Computed values

Compound & Symmetry & Case & Method & Remark & Result \\
\hline
tetragonal calcium disilicide(101) surface & - & top layer Ca, then Si & DFT (r2SCAN) & - & Δz of surface Ca (positive away from the slab center) -0.29 Å \\
BaNd2NiO5 & Immm & (011) surface, ending in half a plane of Ba over O, from the bulk band edges & r²SCAN+U & 4f levels left out & ionization energy 3.11 eV \\
LaYTe3 & Cmcm & Y on La's site, in the growth that favours it most & r²SCAN+rVV10 with HSE06 band edges & - & charge-state 0 formation energy (E$_{F}$ at the VB maximum) 0.28 eV \\
cubic Mg$_{2}$GeO$_{4}$ (magnesium orthogermanate) & Fd$\bar{3}$m & V$_{Mg}$ & r²SCAN with HSE06 band edges & further charges may be stable & ZPL of the conduction-band-to-defect transition (initial charge state -1) 2.73 eV; reorganization energy for electron capture by the q = -1 defect 1.17 eV; ⟨ħω⟩ (e⁻ capture, initial q = -1) 67 meV; lower bound on the Huang–Rhys factor S for electron capture in charge state -1 17.6; classical energy barrier to non-radiative electron capture by the defect in charge state -1 0.52 eV; luminescence band maximum for radiative capture of an electron by the defect with charge -1 1.56 eV \\
TcP3 & Pnma & (201) surface, ending in P over P, P and P & DFT (r2SCAN) & - & Δz of surface P (positive away from the slab center) -0.47 Å \\
rhombohedral NiPt$_{3}$Se$_{8}$ & R$\bar{3}$m & - & r²SCAN+rVV10 & - & mean atomic volume 21.8 Å3/atom \\
trigonal AlCo$_{2}$Si$_{2}$ & P$\bar{3}$m1 & dilute-limit Ti incorporation & DFT (r2SCAN) & it replaces Al & enthalpy of solution at saturation 1.15 eV; solute misfit volume 3.1 Å³ per solute atom \\
orthorhombic BiMgSbSr$_{2}$ & Cmc2$_{1}$ & C$_{Bi}$ & r²SCAN+rVV10 with HSE06 band edges & further charges may be stable & PL band width W(300 K) for electron capture by the 0 state 0.34 eV \\
alpha-iron tetraphosphide & - & C$_{P}$, on the 4e position, fractional coordinates 0.49, 0.22, 0.97 & r²SCAN with HSE06 band edges & - & PL band width W(300 K) for electron capture by the 0 state 0.34 eV \\
monoclinic As$_{2}$BaO$_{8}$Zn$_{2}$ & P2$_{1}$/c & Ba$_{Zn}$, on the 4e position, fractional coordinates 0.43, 0.08, 0.72 & r²SCAN with HSE06 band edges & - & unpaired electron count at charge +1 1; unpaired electron count at charge 0 0.00 \\
spurrite (CCa$_{5}$O$_{11}$Si$_{2}$) & - & V$_{Ca}$, on the 4e position, fractional coordinates 0.33, 0.01, 0.13 & r²SCAN with HSE06 band edges & further charges may be stable & charge-state transition level (2-/-) referenced to the VBM 1.79 eV; charge-state transition level (2-/-) under the CBM 4.60 eV \\
HP-bismuth oxide(10$\bar{1}$0) surface & - & top layer O, then O, from the bulk band edges & hybrid DFT (HSE06) & - & ionization energy 6.02 eV \\
CsTmZnTe3 & Cmcm & Tm on Cs's site & r²SCAN+rVV10 with HSE06 band edges & further charges may be stable & E$_{ZPL}$ (hole capture, initial charge +1) 1.23 eV; Franck-Condon shift d$_{FC}$ for capture of a hole by a center of charge +1 0.25 eV; ⟨ħω⟩ (h⁺ capture, initial q = +1) 15 meV; Huang–Rhys factor (lower bound) for hole capture in the +1 charge state 16.3; ΔE$_{b}$ (classical, nonradiative hole capture, q = +1) 0.98 eV; vertical emission energy for radiative hole capture by the +1 state 0.99 eV \\
tetragonal B$_{2}$CrMg$_{2}$Rh$_{5}$(001) surface & P4/mbm & top layer 5 Rh, then Mg$_{2}$CrB$_{2}$ & DFT (r2SCAN) & - & WF 4.16 eV \\
rhombohedral Al$_{3}$As$_{5}$Ba$_{3}$ & R$\bar{3}$c & O$_{As}$, on the 18e position, fractional coordinates 0.63, 0, 0.25 & r²SCAN+rVV10 with HSE06 band edges & - & E$_{ZPL}$ (hole capture, initial charge -1) 1.20 eV; Franck-Condon shift d$_{FC}$ for capture of a hole by a center of charge -1 0.55 eV; ⟨ħω⟩ (h⁺ capture, initial q = -1) 30 meV; Huang–Rhys factor (lower bound) for hole capture in the -1 charge state 18.4; ΔE$_{b}$ (classical, nonradiative hole capture, q = -1) 0.20 eV; vertical emission energy for radiative hole capture by the -1 state 0.66 eV \\
monoclinic Al$_{3}$N$_{4}$Sc & Cm & Al$_{N}$, position 2a, x/a = 0.3, y/b = 0, z/c = 0.29 & hybrid DFT (HSE06) & further charges may be stable & charge-state transition level (0/4+) referenced to the VBM 2.95 eV; charge-state transition level (0/4+) under the CBM 2.07 eV; charge-state transition level (-/0) referenced to the VBM 3.36 eV; charge-state transition level (-/0) under the CBM 1.67 eV; charge-state transition level (2-/-) referenced to the VBM 3.96 eV; charge-state transition level (2-/-) under the CBM 1.06 eV \\